According to harmonic transition-state theory on RPBE//rev-vdW-DF2, the reaction MoO2Cl2* → MoOCl2* + O* on Mo(321) precovered with 5.4 Si per nm² (1.11 nm² cell) (remark: it may split as it lands; may be too fast, as any rise to the separated fragments isn't counted) has a log10(kf/s⁻¹) at 200 °C of 7.7, a log10(kf/s⁻¹) at 300 °C of 8.5 and a log10(kf/s⁻¹) at 400 °C of 9.1. At the harmonic transition-state theory on RPBE//rev-vdW-DF2 level, the elementary step CF3C(O)CC(CF)O* → CC(O)CC(CF3)O* + F* on the Al/Cu-terminated θ-CuAl2(101) surface shows a log10(kf/s⁻¹) at 200 °C of 11.4, a log10(kf/s⁻¹) at 300 °C of 11.8, a log10(kf/s⁻¹) at 400 °C of 12.0 and a log₁₀(k_−1/s⁻¹), reverse step, per site with θ = 1 for each reacting adsorbate, T = 300 °C of -7.7. At the harmonic transition-state theory on r2SCAN+rVV10//rev-vdW-DF2 level, the dissociation of adsorbed N2O into adsorbed NO and N on CH2CHCH2-precovered Ir(111) (2.9 CH2CHCH2 per nm²) (1.03 nm² of surface per periodic cell) (remark: the same calculation in rev-vdW-DF2 missed its lab check on clean surfaces' barriers; the barrier may be far too high, as the path may not begin at the reactant's lowest pose) shows a log10(kf/s⁻¹) at 200 °C of 4.7, a log10(kf/s⁻¹) at 300 °C of 6.1, a log10(kf/s⁻¹) at 400 °C of 7.1, a log₁₀(k_−1/s⁻¹), reverse step, per site with θ = 1 for each reacting adsorbate, T = 300 °C of -4.0 and a log10(sr) at 300 °C, with sr the reactive sticking coefficient without blocking by the layer of -0.2. At the harmonic transition-state theory on RPBE//rev-vdW-DF2 level, the dissociation of adsorbed SiCl2F2 into adsorbed SiCl2F and adsorbed F on the Si-terminated (021) surface of ZrSi2 (c < a < b setting) (remark: DFT didn't follow the whole path; the reactant is unbound in this method, so this means little) shows a log10(kf/s⁻¹) at 200 °C of 1.9, a log10(kf/s⁻¹) at 300 °C of 3.5 and a log10(kf/s⁻¹) at 400 °C of 4.7. At the harmonic transition-state theory on rev-vdW-DF2 level, the reaction hfac* + O* → CF3C(O)CC(CF3)O* + OH* on Rh(100) (hfac: hexafluoroacetylacetonate) (remark: this method missed its lab check on barriers; the barrier may be too low, as DFT didn't follow the whole path) shows a lg(kf/s⁻¹) at 200 °C, site-normalised, unit coverages of 1.5, a lg(kf/s⁻¹) at 300 °C, site-normalised, unit coverages of 3.4, a lg(kf/s⁻¹) at 400 °C, site-normalised, unit coverages of 4.8 and a log₁₀(k_−1/s⁻¹), reverse step, per site with θ = 1 for each reacting adsorbate, T = 300 °C of 0.7. At the harmonic transition-state theory on RPBE//rev-vdW-DF2 level, the reaction Ni(iPr-amd)2* → Ni(iPr-amd)* + iPr-amd* on Ni/Si-terminated NiSi(111) precovered with 2.6 H per nm² (1.54 nm² cell, iPr-amd: N,N'-diisopropylacetamidinate) (remark: the layer rearranges into a higher form than its reference, and a lower one may exist; may be too fast, as any rise to the separated fragments isn't counted) shows a log10(kf/s⁻¹) at 200 °C of 12.6, a log10(kf/s⁻¹) at 300 °C of 12.6, a log10(kf/s⁻¹) at 400 °C of 12.6 and a log10(sr) at 300 °C, with sr the reactive sticking coefficient without blocking by the layer of -10.3. According to harmonic transition-state theory on rev-vdW-DF2, the reaction Al(CH3CH(CH2)CH3)3* → Al(CH3CH(CH2)CH3)2* + CH3CH(CH2)CH3* on Al/Ni-terminated NiAl(110) precovered with 1.2 iPr-dad per nm² (1.64 nm² cell, iPr-dad: 1,4-diisopropyl-1,4-diazabutadiene) (remark: this method missed its lab check on clean surfaces' barriers; may be too fast, as any rise to the separated fragments isn't counted) has a log10(kf/s⁻¹) at 200 °C of 7.9, a log10(kf/s⁻¹) at 300 °C of 8.4 and a log10(kf/s⁻¹) at 400 °C of 8.7. At the harmonic transition-state theory on r2SCAN+rVV10//rev-vdW-DF2 level, the dissociation of adsorbed N2H4 into adsorbed NH2NH and H on C2H5-precovered Ru(0001) (5.9 C2H5 per nm²) (1.02 nm² of surface per periodic cell) (remark: the same calculation in rev-vdW-DF2 missed its lab check on clean surfaces' barriers) shows a log10(kf/s⁻¹) at 200 °C of 8.7, a log10(kf/s⁻¹) at 300 °C of 9.5, a log10(kf/s⁻¹) at 400 °C of 10.1 and a log₁₀(k_−1/s⁻¹), reverse step, per site with θ = 1 for each reacting adsorbate, T = 300 °C of 0.4.